DFT results

r²SCAN gives oxygen on the nitrogen site (site 3 of 6) in triclinic In$_{7}$N$_{6}$As [P1, triclinic] (1/12 substitution) a ΔE$_{sub}$ of -2.3 eV.
r²SCAN predicts that tetragonal Ni$_{4}$Cu [I4/m, tetragonal] has a mean density of states in a window of roughly ±0.2 eV centred on E$_{F}$ of 0.973 states/eV per atom, a spin polarisation in the vicinity of the Fermi level of -68.42 % and a largest single-site spin moment (m$_{max}$) of 0.725 Bohr magnetons.